crystal & symmetry & functional & 450 nm reflectance [%] & 550 nm reflectance [%] & 633 nm reflectance [%] & 650 nm reflectance [%] \\
\hline
VRhPt2 & P4/mmm & r2SCAN & 69 & 66 & 66 & 65 \\
Ca$_{3}$Co$_{4}$Ga$_{4}$ & I$\bar{4}$3m, No. 217 & r2SCAN & 47 & 48 & 53 & 53 \\